cobalt nickel bromide (CoNiBr$_4$), two-dimensional structure | PBE | unit-cell edge length b 6.476 Å | average nearest-neighbour interatomic distance 2.563 Å | distance between the outermost atomic planes 2.841 Å | shortest Co–neighbor distance in the first coordination shell 2.586 Å | longest Co bond length in the first coordination shell 2.592 Å
orthorhombic copper gallium fluoride (CuGaF$_4$) in Cmmm, #65 | PBE+D3(BJ) (remark: doubtful) | unit-cell edge length b 7.279 Å